Computed values

When TiSn₉O₂₀ (titanium tin oxide) in #12 is calculated with r2SCAN, the ΔE_hull is 11 meV per atom, the E_coh per atom is 5.03 eV/atom, the ρ_calc is 6.67 g/cc and the E_form (SOC) is -1.996 eV/atom.